First-principles data

When Sr/Mo co-doped tetragonal HfO2 (P42/nmc) with 6.25% Sr and 6.25% Mo on the cation sites (stress-free, one quasi-random Hf28Sr2Mo2O64 cell) is calculated with LDA (remark: the same calculation in r2SCAN+rVV10 missed its lab check; the tetragonal cell is distorted, and is tetragonal only on average), the mean static permittivity (at fixed strain) is 30.9, the lowest principal static permittivity (at fixed strain) is 25.1, the middle principal static permittivity (at fixed strain) is 30.3 and the highest principal static permittivity (at fixed strain) is 37.3.
When t-phase HfO2 (P42/nmc) with 6.25% Mg (cation-site basis) and 3.12% compensating O vacancies (O-site basis) (clamped to the polar phase's (111) plane at -2% biaxial strain, in its own lowest orientation, one quasi-random Hf30Mg2O62 cell) is calculated with r2SCAN+rVV10 (remark: this method missed its lab check; the tetragonal cell is distorted, and is tetragonal only on average), the mean static permittivity (at fixed strain) is 31.7, the static permittivity normal to the film (at fixed strain, with its fourfold axis at about 55° to the film's normal) is 32.5, the lowest principal static permittivity (at fixed strain) is 17.3, the middle principal static permittivity (at fixed strain) is 37.3 and the highest principal static permittivity (at fixed strain) is 40.5.
When halite-structure MgO with 1 Nb plus 3 Li on the Mg sublattice, 16 formula units per cell (lowest arrangement found, stress-free, space group Fmm2, pseudocubic axes a ≤ b ≤ c, single domain at 0 K and fixed strain) is calculated with LDA (remark: the same calculation in r2SCAN+rVV10 missed its lab check; r2SCAN+rVV10 misses the rise in permittivity seen in real (Be,Mg)O films), the mean static permittivity is 13.1, the static permittivity along a is 12.8, the static permittivity along b is 13.2 and the static permittivity along c is 13.2.
When Hf0.5Zr0.5O2:Ga,P (6.25 and 6.25 cat%, respectively) in the monoclinic P21/c phase (stress-free, one quasi-random Hf14Zr14Ga2P2O64 cell) is calculated with r²SCAN, the mean static permittivity (at fixed strain) is 20.2, the lowest principal static permittivity (at fixed strain) is 16.4, the middle principal static permittivity (at fixed strain) is 20.8 and the highest principal static permittivity (at fixed strain) is 23.3.